Calculated properties

Within r2SCAN+rVV10, the strontium gold antimonide Sr2AuSb2 in C2/m, No. 12 is found to have a mean Sr Bader volume of 20.8 Å^3, a mean Au Bader volume of 30.8 Å^3 and a mean Sb Bader volume of 40.5 Å^3. YPd4Al3 in R-3m was studied in DFT-r2SCAN, where its ρλ along the worst axis equals 19.2 ×10⁻¹⁶ Ω m². lutetium orthosilicate (Lu2SiO5) in P21/c, No. 14 was studied in r2SCAN shifted to the HSE06 gap, where its E_onset (direct absorption, α = 1/μm) equals 6.69 eV, its calculated blueshift of the absorption onset from the bandgap equals 0.35 eV, its E_onset (direct absorption, α = 10/μm) equals 7.52 eV, its direct optical absorption coefficient α at λ = 589 nm equals 0.00 per μm and its ideal PCE at 0.5 μm absorber thickness (direct transitions only) equals 0.0 %. the lithium nickel palladium germanide Li4NiPdGe2 in P-4m2, No. 115 was studied in DFT-r2SCAN, where its calculated energy gap equals 0.00 eV. the zirconium antimonide Zr3Sb5 in P-4n2, No. 118 was studied in DFT-r2SCAN, where its density of states at the Fermi energy including spin-orbit interaction equals 0.39 per eV per atom. Within DFT-HSE06, calcium pernitride (CaN2) in C2/c, No. 15 is found to have a calculated energy gap of 0.00 eV. Mg5In6Bi intermetallic in Immm, No. 71 was studied in DFT-r2SCAN, where its zz component of the Bi electric-field-gradient tensor in its principal axis system equals 27.7 ×10²¹ V/m², its quadrupole asymmetry parameter for bismuth equals 0.01, its unsigned quadrupole coupling constant (QCC) of Bi equals 283 MHz and its highest zero-field quadrupole resonance frequency of the Bi nuclei equals 47.1 MHz. Within DFT-r2SCAN, NbNi2Ir intermetallic in Cmcm, No. 63 is found to have a mean interband ε″ (800–2500 nm) of 46. the manganese germanide Mn6Ge5 in C2/m, No. 12 was studied in DFT-r2SCAN, where its atomic volume equals 14.9 A^3/atom. Within r2SCAN+U+rVV10, the thallium vanadium chloride Tl3VCl7 in Cm, No. 8 is found to have a m_e* along c of 0.72 m_e, an electron mass parallel to the b-axis of 12 m_e and an electron effective mass m* parallel to the reciprocal axis a* of 14 m_e. Within r2SCAN+rVV10, C18H12BrN5O in P-1 is found to have a distance to the convex hull of 323 meV/atom, a cohesive energy of 5.23 eV/atom and a density of 1.70 g/cm³. Within r2SCAN+rVV10 shifted to the HSE06 gap, B4O5F2 in C2/m, No. 12 is found to have a refractive index extrapolated to infinite wavelength of 1.49, a high-frequency dielectric constant ε_∞ of 2.21, a n(589 nm) of 1.50, a birefringence Δn at long wavelengths of 0.149, a birefringence at 589 nm of 0.155 and an Abbe number (ν_d) of 81. Zr5TaFe4 intermetallic in P4/mmm, No. 123 was studied in DFT-r2SCAN (remark: metallic, and in good metals electrons carry most of the heat), where its ratio of bulk to shear moduli (K/G) equals 2.48, its longitudinal sound velocity equals 4.76 km/s, its sound velocity v_T (shear mode) equals 2.44 km/s, its average sound speed v_avg equals 2.73 km/s, its T_D equals 316 K and its minimum lattice thermal conductivity equals 0.81 W/(m·K). Sc5Rh6Sn intermetallic in Cmmm, No. 65 was studied in DFT-r2SCAN, where its atomic volume equals 16.5 A^3/atom. Cs2CeCu3F12 in R-3m was studied in DFT-r2SCAN, where its ab-plane hole mass equals 12 m_e. BaGe2O2N2 in Pbcn, No. 60 was studied in r2SCAN shifted to the HSE06 gap, where its E_onset (direct absorption, α = 1/μm) equals 5.12 eV, its calculated blueshift of the absorption onset from the bandgap equals 0.30 eV, its E_onset (direct absorption, α = 10/μm) equals 5.72 eV, its direct optical absorption coefficient α at λ = 589 nm equals 0.00 per μm and its ideal PCE at 0.5 μm absorber thickness (direct transitions only) equals 0.0 %. Within r2SCAN+rVV10, the cesium silver calcium chloride Cs2Ag2CaCl6 in C2/m, No. 12 is found to have an Ag–Cl nearest-neighbor distance of 2.44 Å, a Ca–Cl nearest-neighbor distance of 2.70 Å and a Cs–Cl nearest-neighbor distance of 3.46 Å. C7H10Al3FNO12P3 in P-1, No. 2 was studied in r2SCAN+rVV10, where its mean N Bader volume equals 11.2 Å^3, its mean H Bader volume equals 6.0 Å^3, its mean Al Bader volume equals 3.4 Å^3, its mean C Bader volume equals 10.1 Å^3, its mean P Bader volume equals 2.7 Å^3 and its mean O Bader volume equals 17.1 Å^3. Within DFT-HSE06, BiFeO(AsO4) in P-1, No. 2 is found to have a calculated min. direct gap of 2.75 eV and a calculated SOC-corrected band gap of 2.49 eV. Within DFT-r2SCAN, Ca4IrGa3 intermetallic in Pmm2, No. 25 is found to have a wavelength at the reflectance minimum of 450 nm and a minimum reflectance of the dip of 44 %. Within r2SCAN+rVV10, C3HClS3 in P21/c, No. 14 is found to have a 2p-projected electron count per C site in the occupied bands of 3.0, a 1s-projected electron count per H site in the occupied bands of 0.6, a centroid of the occupied H 1s PDOS (E_VBM = 0) of -7.24 eV, a 3p-projected electron count per S site in the occupied bands of 4.0, a centroid of the occupied S 3p PDOS (E_VBM = 0) of -3.32 eV and a 3p-projected electron count per Cl site in the occupied bands of 5.0. Within r2SCAN+rVV10, BaAg2GeTe4 in I222, No. 23 is found to have a colour parameter L* of 67, a CIELAB red-green coordinate a* of -6, a colour coordinate b* of 3 and a chroma C* of 7. Within DFT-r2SCAN, YScAl4 intermetallic in F-43m, No. 216 is found to have a 4d-projected local density of states at the Fermi level per eV per yttrium atom of 0.98, a 3d-projected local density of states at the Fermi level per eV per scandium atom of 1.06 and a 3p-projected local density of states at the Fermi level per eV per aluminum atom of 0.26. Within DFT-r2SCAN, YbFeRhGe2 in I-4m2 is found to have an average Yb Bader charge of 1.46 e, an average Fe Bader charge of 0.33 e, an average Rh Bader charge of -0.78 e and an average Ge Bader charge of -0.50 e. CoNi2Al3 intermetallic in P4/mmm, No. 123 was studied in DFT-r2SCAN, where its zz component of the Co electric-field-gradient tensor in its principal axis system equals 0.84 ×10²¹ V/m², its quadrupole asymmetry parameter for cobalt equals 0.00, its unsigned quadrupole coupling constant (QCC) of Co equals 8.56 MHz, its highest zero-field quadrupole resonance frequency of the Co nuclei equals 1.84 MHz, its zz component of the Ni electric-field-gradient tensor in its principal axis system equals 0.23 ×10²¹ V/m² and its quadrupole asymmetry parameter for nickel equals 0.00. Within r2SCAN+rVV10, C4H4O4 in Pc, No. 7 is found to have an effective mass of electrons of 3.40 m_e. Within DFT-r2SCAN, the magnesium ruthenium phosphide Mg2Ru2P in P4/mbm, No. 127 is found to have a stiffness matrix element C11 of 282 GPa, a stiffness matrix element C12 of 182 GPa, a stiffness matrix element C13 of 62.1 GPa, a stiffness matrix element C33 of 188 GPa, a stiffness matrix element C44 of 45.8 GPa and a stiffness matrix element C66 of 108 GPa. Sc6Te2Se in C2/m, No. 12 was studied in DFT-HSE06, where its calculated energy gap equals 0.00 eV. Ta5Rh in C2/m was studied in DFT-r2SCAN, where its colour parameter L* equals 83, its CIELAB red-green coordinate a* equals 0.00, its colour coordinate b* equals 5 and its chroma C* equals 5. the sodium yttrium plutonium telluride Na3Y2PuTe6 in C2/m, No. 12 was studied in r2SCAN+rVV10, where its Y–Te nearest-neighbor distance equals 3.09 Å, its Pu–Te nearest-neighbor distance equals 3.13 Å and its Na–Te nearest-neighbor distance equals 3.19 Å. Within r2SCAN+rVV10, the cesium platinum hydride Cs4PtH6 in Im-3m, No. 229 is found to have a reflectance at 450 nm of 4 %, a reflectance at 550 nm of 1 %, a reflectance at 633 nm of 18 % and a reflectance at 650 nm of 20 %. the iron nickel germanide Fe6NiGe6 in Immm, No. 71 was studied in DFT-r2SCAN, where its formation enthalpy equals 0.03 eV/atom.